Calculated properties

With optB88-vdW//rev-vdW-DF2, we obtain for the H-transfer step from adsorbed SiH4 to the Ru(10-11) surface, SiH4* → SiH3* + H* (remark: the same calculation in rev-vdW-DF2 missed its lab check; a stray imaginary mode, so a lower structure may lie near; it probably has a faster way to split; no saddle was found on the path; further bonds break past the saddle) an energy of the highest point on the proposed path relative to the adsorbed reactant of 0.00 eV and an E_max of the proposed path vs. gas-phase reactant of -2.09 eV. With r²SCAN+rVV10//rev-vdW-DF2, we obtain for the reaction Zn(C2H5)* → Zn* + C2H5* on Ir(111) (remark: the same calculation in rev-vdW-DF2 missed its lab check; no saddle, as the path falls straight to the products) an energy of the highest point on the proposed path relative to the adsorbed reactant of 0.11 eV. Calculations on SiClI_ad → SiCl_ad + I_ad on IrSi (011) (Si-terminated, axes b < a < c) with optB88-vdW//rev-vdW-DF2 (remark: the same calculation in rev-vdW-DF2 missed its lab check; no saddle, as the path falls straight to the products) yield an energy of the highest point on the proposed path relative to the adsorbed reactant of 0.39 eV. With rev-vdW-DF2, we obtain for the reaction AlCpCl* → AlCl* + (Cp)* on Al-terminated RuAl(100) (remark: this method missed its lab check; no saddle, and the path may rise further) an energy of the highest point on the proposed path relative to the adsorbed reactant of 0.30 eV. With rev-vdW-DF2, we obtain for the reaction Al(CH3CH(CH2)CH3)(Cp)* → Al(CH3CH(CH2)CH3)* + (Cp)* on Al-terminated γ-TiAl(110) (remark: this method missed its lab check; no saddle, as the path falls straight to the products) an energy of the highest point on the proposed path relative to the adsorbed reactant of 0.11 eV. With RPBE//rev-vdW-DF2, we obtain for Mo(PF3)(ads) → Mo(ads) + PF3(ads) on Mo(110) (remark: no saddle, as the path falls straight to the products; the top lies below the separated reactants or products) an energy of the highest point on the proposed path relative to the adsorbed reactant of 0.16 eV. With RPBE//rev-vdW-DF2, we obtain for dissociation of adsorbed Al(CH3)2I into Al(CH3)2* and I* on Al-terminated Al3Ti(110) (remark: an adsorbate has partly split; no saddle, as the path falls straight to the products; further bonds break past the saddle; the top lies below the separated reactants or products) an energy of the highest point on the proposed path relative to the adsorbed reactant of -0.03 eV. Calculations on the dissociation of adsorbed HCl into adsorbed Cl and H on Rh(111) with optB88-vdW//rev-vdW-DF2 (remark: the same calculation in rev-vdW-DF2 missed its lab check; no saddle was found on the path) yield an energy of the highest point on the proposed path relative to the adsorbed reactant of 0.00 eV and an E_max of the proposed path vs. gas-phase reactant of -0.34 eV.